In2SbBi in R3m, -0.8% biaxial strain in the (0001) plane by DFT-PBEsol => lattice strain perpendicular to the (0001) planes 0.540 %
Li2Sn2C3 in R3m, #160 by DFT-PBE => average volume per atom 14.6 A^3/atom
Mn2OSe in R-3m, #166, lattice parameters set to Fe2OSe values by DFT-PBEsol => average nearest-neighbor distance 2.234 Å, ⟨dNN⟩ (Mn site, 3-fold coordination) 2.145 Å
Ba2ZrSnO6 in I4/m, #87, lattice parameters set to Sr2ZrSnO6 values by DFT-PBEsol => average nearest-neighbor distance 2.182 Å, ⟨dNN⟩ (Ba site, 8-fold coordination) 2.831 Å
InAlO3 in R3c, #161 by SevenNet-l3i5 (machine-learned potential) => lowest Γ-point phonon frequency excluding acoustic modes (imaginary reported as negative) 145.2 1/cm
SiO2 (silicon(IV) oxide) in P213, #198 by HSEsol => computed E_gap 7.61 eV [experimental value: SiO2 (amorphous, fused silica): band gap 9.0 eV (298 K)]
Ca2VOF6 in Cc by PBE+U => enthalpy of formation -3.63 eV atom⁻¹
Nb2AsP in Imm2, -1.5% biaxial strain in the (001) plane by DFT-PBEsol => first-shell P bond distance (max.) 2.525 Å, lattice strain perpendicular to the (001) planes 1.572 %
GaP (gallium monophosphide) in R-3m, #166, (0001) biaxial strain, ε = +2.4% by DFT-PBEsol => lattice strain perpendicular to the (0001) planes -0.730 %
NiMn2SnO6 in R3, #146, (0001) biaxial strain, ε = -1.5% by DFT-PBE => largest local magnetic moment (spin contribution) 3.810 μ_B, E_strain 4.512 meV/atom, average in-plane normal stress (+ tensile, − compressive) -4.181 GPa
MgZnSi2N4 in Pc, #7 by HSE06@PBE => computed minimum direct band gap 5.283 eV
Ni9Sn2Sb in I4/mmm, #139, -3% axial strain in the [100] direction by DFT (LDA) (remark: doubtful: the average over energy may be far from the value at the Fermi level itself, and can even change the other way) => density of states within about 0.4 eV of the Fermi energy 0.894 states/eV per atom
VMoC in P3m1, #156, (11-20) biaxial strain, ε = -0.5% by DFT-PBE => density of states within about 0.2 eV of the Fermi energy 0.486 states/eV per atom, average band velocity magnitude at EF 4.593 10⁵ m/s, E_strain 1.054 meV/atom, average in-plane normal stress (+ tensile, − compressive) -2.776 GPa
wurtzite CuI in P63mc by DFT-PBE => computed minimum direct band gap 1.325 eV [experimental value: CuI (zincblende, F-43m): band gap 3.12 eV (4 K, exciton absorption series)]
SnZrS2Te2, sheet, biaxial in-plane strain ε = +0.75% by DFT-PBE => computed E_gap 0.00 eV
ordered Ge0.2Sn0.8C in R3m, #160 by rev-vdW-DF2 => average volume per atom 15.5 A^3/atom